Calculated properties

| crystal | symmetry | system | theory | nearest-neighbor distance averaged over all atoms [Å] | average nearest-neighbor distance at the 4-coordinate Ge site [Å] |
|---|---|---|---|---|---|
| GeSe2 | C222 | on the lattice of SiSe2 | rev-vdW-DF2 | 2.385 | 2.385 |